## BaMgSe2O8 (space group R-3)
r²SCAN results
modulus of rigidity (Hill average): 32.66 GPa
VRH Young's modulus: 81.13 GPa
elastic tensor component C11: 113.5 GPa
elastic tensor component C12: 32.40 GPa
elastic tensor component C13: 34.32 GPa
elastic tensor component C33: 61.42 GPa

## In₂BSb₃ (space group I-4m2, tetragonal)
HSE06 results
calculated band gap Eg: 0.00 eV

## barium hexafluoroplumbate (space group R-3, rhombohedral), (11-20)-oriented surface, 7.4 Å film
PBEsol+D3(BJ) results
remark: doubtful: it includes the strain energy of another functional's geometry
surface energy σ: 0.42 J/m²

## TiNbC (space group R3m, rhombohedral)
SevenNet-l3i5 (machine-learned potential) results
lowest ω_opt(Γ) (< 0 if imaginary): 196.2 cm-1

## FeCu2Al4 (space group R-3m), (10-11) surface, 10.5 Å film
r²SCAN results
work function: 4.06 eV

## Ca₃Cu₇MgZn (space group R3m, rhombohedral)
PBEsol results
bulk modulus B: 75 GPa

## scandium(III) selenide (space group Fddd, orthorhombic), (001)-oriented surface, 5.7 Å film
PBEsol results
surface energy σ: 0.57 J/m²

## Pb₄S₃Se (space group Cmmm, orthorhombic), tin substitutional on lead (next to 5 S and 1 Se), 1 in 16
r²SCAN results
calculated largest gap near EF: 0.494 eV
calculated HOMO-LUMO gap: 0.494 eV

## cadmium oxide (space group P6₃/mmc, hexagonal), (0001)-oriented surface, 4.7 Å film
WC results
remark: doubtful: it includes the strain energy of another functional's geometry
surface energy σ: 0.55 J/m²
measured: CdO (Fm-3m): mean surface energy = 0.5 J/m² (rough surface enthalpy from heat of dissolution of powder, heat of solution calorimetry)

## gallium niobate (space group Pnc2, orthorhombic), (110)-oriented surface, 8.5 Å film
HSE06 results
E_vac − E_CBM: 4.61 eV

## PbSnSSe (space group R-3m, rhombohedral), (10-10)-oriented surface, 4.8 Å film
r²SCAN results
remark: doubtful: a label or description may not fit the structure that was computed
surface energy σ: 0.21 J/m²

## MoRh₃Zn₂ (space group P4/mmm, tetragonal)
optB88-vdW results
density of states N(E) averaged over approximately EF ± 0.2 eV: 0.632 states/eV per atom

## rubidium rhodizonate (space group C2/m, monoclinic)
r²SCAN results
median optical transition energy: 1.743 eV

## In₂PBi (space group I-42d, tetragonal), antimony substitutional on bismuth, 1 in 8
r2SCAN+D3(BJ)-ATM results
energy of substitution: -0.35 eV

## Pt16Au2Ag9 (space group Imm2), close pair
r²SCAN results
d_min(Au–Au): 2.787 Å

## Ni₃AgCu₄ (space group Pmm2, orthorhombic)
r2SCAN+rVV10 results
density of states N(E) averaged over approximately EF ± 0.4 eV: 0.793 states/eV per atom
spin polarisation near the Fermi level: -46.03 %
largest atomic spin magnetic moment: 0.534 μ_B

## BaScIrO₆ (space group P312, trigonal), (11-20)-oriented surface, 8.0 Å film
PBEsol results
work function: 5.82 eV

## Sr₅Pd₂Ag (space group Fmmm, orthorhombic), neutral interstitial nitrogen atom, 32-atom cell
r²SCAN results
max. displacement of host atoms: 0.263 Å

## Ba2Ag4Sn3Bi (space group P-4m2), Sb substituting for Sn (4-fold site), 1 in 12
PBEsol results
density of states N(E) averaged over approximately EF ± 0.4 eV: 0.446 states/eV per atom

## Ta₁₁NbSe₄₈I₄ (space group P2, monoclinic)
HSE06 results
remark: doubtful: it includes the strain energy of another functional's geometry
alloy formation enthalpy from the P4/mnc parent compounds Nb₃Se₁₂I and Ta₃Se₁₂I: -3.185 meV per atom

## Ti₆AuAs₂ (space group P31m, trigonal), neutral vacancy on the titanium sublattice (11-fold site), 27-atom cell
rev-vdW-DF2 results
remark: doubtful: a label or description may not fit the structure that was computed
density of states N(E) averaged over approximately EF ± 0.4 eV: 0.949 states/eV per atom

## FePt₂Ni (space group P4/mmm, tetragonal), indium substitutional on nickel, 1 in 8
PBEsol+DMFT results
max. long-lived d moment (PM state): 2.829 μ_B
max. d-shell μ_inst: 2.987 μ_B

## Ca2NI (space group P63/mmc), La substituting for Ca, 1 in 16
r2SCAN+D3(BJ)-ATM results
remark: doubtful
total magnetic moment per cell: 0.333 μ_B
largest atomic spin magnetic moment: 0.029 μ_B

## Ti₄Co (space group I4/m, tetragonal), (100)-oriented surface, 10.5 Å film
r²SCAN results
surface energy σ: 2.19 J/m²

## wurtz-stannite Li₂CdGeO₄, zinc substitutional on cadmium, 1 in 4
r²SCAN results
calculated largest gap near EF: 3.170 eV
calculated HOMO-LUMO gap: 3.170 eV

## CsRbAs₃ (space group Fmmm, orthorhombic), strontium substitutional on cesium, 1 in 6
PET-OMat-S (machine-learned potential) results
energy of substitution: 0.08 eV

## SrZrPI (space group R3m, rhombohedral), (11-20)-oriented surface, 4.0 Å film
HSE06 results
E_vac − E_CBM: 2.50 eV

## RhAuGa3 (space group C2/m), (110) surface, 13.1 Å film
PBEsol results
remark: doubtful: the cells may differ in a second way, such as a distortion that only some of them made, so their differences needn't come from the stated change
surface energy σ: 0.86 J/m²

## ZrSnO₄ (space group I-4m2, tetragonal), (100)-oriented surface, 5.9 Å film
PBEsol results
E_vac − E_CBM: 3.94 eV

## CaYRh2 (space group P4/mmm), (110) surface, 7.1 Å film
r²SCAN results
work function: 3.63 eV

## In₃GaTeS₃ (space group Pm, monoclinic)
PBEsol results
formation enthalpy: -0.44 eV per atom

## weberite-type Na₂NiGaF₇, zinc substitutional on sodium (site 1 of 2), 1 in 8
N12 results
remark: not the ground state
total magnetic moment per cell: 7 μ_B
largest atomic spin magnetic moment: 1.552 μ_B